DFT results

formula	case	method	remark	result
decomposition of adsorbed BHN(C(CH3)(NCH3))(CH3) to adsorbed N,N'-dimethylacetamidinate and adsorbed BH over Ru(10-15)	Me-amd: N,N'-dimethylacetamidinate	harmonic transition-state theory on rev-vdW-DF2	this method missed its lab check on barriers; a bond is so stretched that an adsorbate may be little more than its pieces; the barrier may be far too high, as the path may not begin at the reactant's lowest pose	log10 of the rate constant of the forward reaction in s⁻¹ at 200 °C 6.1; log10 of the rate constant of the forward reaction in s⁻¹ at 300 °C 7.2; log10 of the rate constant of the forward reaction in s⁻¹ at 400 °C 8.0
H-transfer step from adsorbed CHOH to the Mo(110) surface, CHOH* → COH* + H*	-	harmonic transition-state theory on optB88-vdW//rev-vdW-DF2	the same calculation in rev-vdW-DF2 missed its lab check on barriers	log10 of the rate constant of the forward reaction in s⁻¹ at 200 °C 12.2; log10 of the rate constant of the forward reaction in s⁻¹ at 300 °C 12.4; log10 of the rate constant of the forward reaction in s⁻¹ at 400 °C 12.6; log10 of the backward rate constant in site⁻¹ s⁻¹ at 300 °C and unit coverages 4.5
H-transfer step from adsorbed CHCHCHCHCHCHO to the Rh(111) surface, CHCHCHCHCHCHO* → CHCHCHCHCHCO* + H*	-	harmonic transition-state theory on optB88-vdW//rev-vdW-DF2	the same calculation in rev-vdW-DF2 missed its lab check on barriers	log10 of the rate constant of the forward reaction in s⁻¹ at 200 °C 9.9; log10 of the rate constant of the forward reaction in s⁻¹ at 300 °C 10.5; log10 of the rate constant of the forward reaction in s⁻¹ at 400 °C 10.9; log10 of the backward rate constant in site⁻¹ s⁻¹ at 300 °C and unit coverages 7.2
Al(CH3)2* + Ti(CH3)Cl3* -> Al(CH3)2Cl* + Ti(CH3)Cl2* on γ-TiAl(110) with Al termination	-	harmonic transition-state theory on optB88-vdW//rev-vdW-DF2	the same calculation in rev-vdW-DF2 missed its lab check on barriers; only an estimate, as no saddle converged	base-10 logarithm of the per-site forward rate constant in s⁻¹ at 200 °C and unit coverages 7.5; base-10 logarithm of the per-site forward rate constant in s⁻¹ at 300 °C and unit coverages 8.3; base-10 logarithm of the per-site forward rate constant in s⁻¹ at 400 °C and unit coverages 8.8; log10 of the backward rate constant in site⁻¹ s⁻¹ at 300 °C and unit coverages 9.6